DFT results

r2SCAN+rVV10 predicts that a P6₃/mmc Pm (0001)/F4̄3m AlP (110) stack (remark: this method failed a lab check: work of separation) has a work of separation of 2.36 J/m².

DFT-HSE06 gives TiSi(010) film on Si(110) substrate, Pd on the Ti site at the interface (1.59·10¹⁴ at./cm²) (remark: another sort of site lies lower; a nearly equal site gives another shift; the contact is strongly strained; an idealized interface; the same calculation in r2SCAN failed its lab check) a segregation energy (from the interior of TiSi) of -0.80 eV.

r2SCAN+rVV10 gives ML WSe₂ supported on IrO₂ (110) a unrelaxed work of separation of 0.478 J/m², a spacing of 2.331 Å, a work function of the contact of 6.133 eV and a change of vacuum level on adding the sheet of -0.854 eV.

r2SCAN with HSE06 band edges gives a-HfO₂ with a MgZn overlayer (remark: a learned potential made the glass; doubtful) a hole barrier of 4.608 eV.